monoclinic zirconia, pair made of a carbon substitutional on oxygen and a scandium substitutional on zirconium (C$_{O}$–Sc$_{Zr}$), charge 0, spin 1/2, on the O site with 3 Zr at a mean 2.09 Å, about C1 symmetry, nucleus: Zr with 6 O at 2.11 to 2.29 Å and 1 C at 2.22 Å, 2.22 Å from the atom with the most spin | PBEsol on HSE06 geometries (remark: this charge is never the stable one; the isotropic part lacks core polarization) | axial hyperfine parameter b of ⁹¹Zr (defined by A∥ = a + 2b): -4.80 MHz